DFT results

1. zinc blende AlN: r²SCAN (remark: doubtful) hole eff. mass (directional harmonic avg.) 0.681 m0
2. MgCd3S4 in P-43m: GGA-PBE hole eff. mass (directional harmonic avg.) 0.413 m0
3. Al2AsP in R3m, 1 + 1 superlattice: GGA-PBEsol hole eff. mass (directional harmonic avg.) 0.278 m0, Hill-averaged shear modulus G_H 42.50 GPa, VRH Young's modulus 108.2 GPa, isotropic Poisson ratio (VRH) 0.273, empirically predicted hardness H_V 6.417 GPa, polycrystalline longitudinal sound velocity 6.660 km s⁻¹
4. BaO2 in Cmcm: PBE+D3 hole eff. mass (directional harmonic avg.) 2.095 m0
5. Pb2BiTaO6 in Amm2: r²SCAN hole eff. mass (directional harmonic avg.) 0.626 m0
6. InAlPAs in Pm: GGA-PBE hole eff. mass (directional harmonic avg.) 0.161 m0
7. α-SnS in Pnma: rev-vdW-DF2 hole eff. mass (directional harmonic avg.) 0.292 m0; vs measured: hole mass 0.95 m_e (orthorhombic, density-of-states)
8. In2GaP2As in Imm2: GGA-PBE hole eff. mass (directional harmonic avg.) 0.077 m0
9. YTlOSe in Pmm2: GGA-PBEsol hole eff. mass (directional harmonic avg.) 0.502 m0
10. Pb2SiGeC4 in P3m1, 1 + 1 superlattice: GGA-PBE hole eff. mass (directional harmonic avg.) 0.155 m0
11. CsRbBr2 in P4/mmm, 3 + 3 superlattice: GGA-PBE (remark: doubtful: the result may have an error that comes from the set-up or the analysis) hole eff. mass (directional harmonic avg.) 2.156 m0
12. CsSnIClBr in Pmmm, superlattice with 1/1 periodicity: GGA-PBEsol (remark: doubtful: the gap is so narrow that the bands may be inverted) hole eff. mass (directional harmonic avg.) 0.043 m0